First-principles data

HSE06-D3(BJ) on r2SCAN+rVV10 geometries gives a parallel bilayer of H-MoTe2 midway between AbA BcB and AbA CaC stacking (sites lettered from the bottom, anions in capitals) (remark: not checked against measurements; sensitive to the layer spacing, which this method didn't relax) an energy measured from that of the AbA BcB registry of 41.66 meV per unit cell. r2SCAN+rVV10 gives a bilayer of WSSe (S-W-Se from the bottom) on MoSSe (S-Mo-Se from the bottom) midway between AbA BcB and AbA CaC stacking (sites lettered from the bottom, anions in capitals, strained to a common lattice) (remark: not checked against measurements) an energy measured from that of the AbA BcB registry of 16.46 meV per unit cell, an interlayer separation measured between the facing planes of atoms of 3.306 Å and an electrostatic potential step Δφ across the slab (vacuum above minus below) of 1414.5 mV.